Compound & Space group & Functional & Remark & net spin moment [μ_B/atom] \\
\hline
U₂BiH₂ & #139 & PBE & - & 1.33 \\
Na₂AgGdBr₆ & #5 & r2SCAN+rVV10 & the magnetic order is undecided & 0.70 \\
TlOs₂O₄(PO₄) & #5 & r2SCAN & - & 0.00 \\
BaRhSi & #129 & r2SCAN & - & 0.11 \\
Y₂RuRhGa₂ & #31 & PBE & - & 0.00 \\
BaCaTiO₄ & #11 & PBE & - & 0.00 \\
Sc₃Ti₂Ge₃ & #193 & PBE & - & 0.00 \\
Li6Mn4Sb5 & I-4 & r2SCAN & - & 1.27 \\
Rb₂CoSe₂F & #164 & r2SCAN+rVV10 & - & 0.00 \\
B₂CN₂ & #156 & r2SCAN+rVV10 & - & 0.00 \\
MgNiBN & P4/nmm & PBE & - & 0.00 \\
Pr₂Co₉B₆ & #166 & PBE & 4f moments left out & 0.00 \\
V₂SBrCl & #164 & r2SCAN+rVV10 & - & 0.00 \\
K₂MnWO₆ & #225 & r2SCAN & - & 0.00 \\
cubic Cs₂NaBiCl₆ & - & PBE & - & 0.00 \\
Sm₂NiIrO₆ & #14 & HSE06 & 4f moments left out & 0.30 \\